DFT results

RPBE//rev-vdW-DF2 predicts that MoO₂I(a) → MoOI(a) + O(a) on the Mo(110) surface with a preadsorbed oxygen density of 6.2 atoms/nm² (lateral cell area: 1.12 nm²) (remark: the layer rearranges into a higher form than its reference, and a lower one may exist; the clean surface's value is doubtful) has a change in transition-state energy from the clean surface, with both energies relative to the gas of 1.72 eV. optB88-vdW//rev-vdW-DF2 predicts that the decomposition of H₂O* to OH* + H* on the (0001) surface of ruthenium precovered with ethylbenzene at 1.3 molecules per square nanometer (1.59 nm² cell, PhEt: ethylbenzene) (remark: the same calculation in rev-vdW-DF2 missed its lab check on clean surfaces' barriers; the clean surface's cell may differ in width) has a change in transition-state energy from the clean surface, with both energies relative to the gas of -0.16 eV. optB88-vdW//rev-vdW-DF2 gives the reaction Ni(Me-amd)* → Ni* + Me-amd* on Al/Ni-terminated NiAl(110) precovered with 4.3 CN per nm² (0.94 nm² cell, Me-amd: N,N'-dimethylacetamidinate) (remark: the same calculation in rev-vdW-DF2 missed its lab check on clean surfaces' barriers; the saddle has no imaginary mode on a rigid slab; the layer rearranges into a higher form than its reference, and a lower one may exist; the search may have missed a lower arrangement of the layer) a change in transition-state energy from the clean surface, with both energies relative to the gas of -0.96 eV. RPBE//rev-vdW-DF2 gives the dissociation of Al(CH₃)₃* into Al(CH₃)₂* and CH₃* on the Rh(111) surface precovered with CH₃ at 7.0 nm⁻² (lateral cell area: 1.01 nm²) (remark: the saddle has no imaginary mode on a rigid slab; the saddle is mainly another motion than the bond's breaking; it binds differently on the clean surface) a change in transition-state energy from the clean surface, with both energies relative to the gas of 3.09 eV. optB88-vdW//rev-vdW-DF2 gives the reaction Si2Cl6* → 2 SiCl3* on Si-terminated NbSi2(10-12) precovered with 3.9 CH3O per nm² (lateral cell area: 1.53 nm²) (remark: the same calculation in rev-vdW-DF2 missed its lab check on clean surfaces' barriers; the surface itself rearranges; the layer rearranges into a higher form than its reference, and a lower one may exist; the clean surface's value is doubtful; only an estimate, as no saddle converged; it binds differently on the clean surface) a change in transition-state energy from the clean surface, with both energies relative to the gas of 0.16 eV. optB88-vdW//rev-vdW-DF2 gives the reaction Ni(iPr-amd)2* → Ni(CH3CH(CH3)NC(CH2)NCH(CH3)CH3)(iPr-amd)* + H* on Ni/Si-terminated NiSi(111) precovered with 2.6 Si per nm² (1.54 nm² cell, iPr-amd: N,N'-diisopropylacetamidinate) (remark: the same calculation in rev-vdW-DF2 missed its lab check on clean surfaces' barriers; the clean surface was searched harder than the layer; it binds differently on the clean surface) a change in transition-state energy from the clean surface, with both energies relative to the gas of 1.47 eV. RPBE//rev-vdW-DF2 predicts that I loss from SiCl₃I* to give SiCl₃* and I* on the Si-terminated (111) facet of C54-type TiSi₂ already carrying 8.8 Si adatoms per nm² (lateral cell area: 1.36 nm²) (remark: it binds differently on the clean surface) has a change in transition-state energy from the clean surface, with both energies relative to the gas of 0.34 eV. RPBE//rev-vdW-DF2 predicts that the reaction Cu(dmap)2* → Cu(CH3N(CH3)CH2CH(CH2)O)(dmap)* + H* on Al-terminated θ-CuAl2(001) precovered with 21.9 Cu per nm² (1.83 nm² cell, dmap: 1-dimethylamino-2-propoxide) (remark: the layer has a lower arrangement that the search missed; the barrier may be far too high, as the path may not begin at the reactant's lowest pose; the surface itself rearranges; the layer rearranges into a lower form than its reference; the layer is metastable; it binds differently on the clean surface) has a change in transition-state energy from the clean surface, with both energies relative to the gas of 0.94 eV. rev-vdW-DF2 predicts that the splitting of adsorbed O₂ into 2 oxygen adatoms on the (111) surface of iridium precovered with 1.2 ethylcyclopentadienyl ligands per square nanometer (lateral cell area: 1.61 nm²) (remark: this method missed its lab check on clean surfaces' barriers; the clean surface's cell may differ in width) has a change in transition-state energy from the clean surface, with both energies relative to the gas of -0.01 eV. optB88-vdW//rev-vdW-DF2 predicts that the reaction Co(Cp)* → Co(cyclo[CCHCHCHCH])* + H* on Si-terminated CoSi2(111) precovered with 2.0 Co(Cp) per nm² (lateral cell area: 1.49 nm²) (remark: the same calculation in rev-vdW-DF2 missed its lab check on clean surfaces' barriers; only an estimate, as no saddle converged; the clean surface's cell may differ in width; it binds differently on the clean surface) has a change in transition-state energy from the clean surface, with both energies relative to the gas of 0.23 eV. optB88-vdW//rev-vdW-DF2 gives the reaction Ru(chd)(CO)3* → Ru(chd)(CO)2* + CO* on Ru/Si-terminated CsCl-type RuSi(110) precovered with 12.9 Si per nm² (1.7 nm² cell, chd: 1,3-cyclohexadiene) (remark: the same calculation in rev-vdW-DF2 missed its lab check on clean surfaces' barriers; the clean surface's value is doubtful; it binds differently on the clean surface) a change in transition-state energy from the clean surface, with both energies relative to the gas of 0.66 eV. rev-vdW-DF2 predicts that the reaction Co(Me-amd)2* → Co(CH3NC(CH3)NCH2)(Me-amd)* + H* on Co/Si-terminated CoSi(100) precovered with 6.4 Cl per nm² (1.56 nm² cell, Me-amd: N,N'-dimethylacetamidinate) (remark: this method missed its lab check on clean surfaces' barriers; the clean surface was searched harder than the layer; it binds differently on the clean surface) has a change in transition-state energy from the clean surface, with both energies relative to the gas of 2.78 eV.